HfTi3Zr4O4 [P3m1] by DFT (PBEsol) -> volume 14.2 Å³/atom